Simulation summary

Crystal	Case	Functional	Remark	Force pulling the HfCl4 back (at 806.02 fs) [eV/Å]	Force pulling the HfCl4 back (at 893.02 fs) [eV/Å]	Force pulling the HfCl4 back (at 980.01 fs) [eV/Å]	Force pulling the HfCl4 back (at 1064.01 fs) [eV/Å]
reconstructed clean monoclinic HfO₂(001) after O → 2 Cl replacement at a density of 5.7 per nm²	recoil ejection of HfCl4 from the surface, kick along the outward normal to the group HfCl4 as a whole with ligands that it shared with its neighbours, which has 2 Hf-O and 3 Cl-Hf bonds to the surface and whose Hf lies 2.26 Å below the highest atom, 1.06 nm² cell at 0 K, one trajectory after a recoil of 6.713 eV	r2SCAN molecular dynamics	may be off, as the trajectory didn't conserve energy well	-0.14	-0.07	0.01	0.02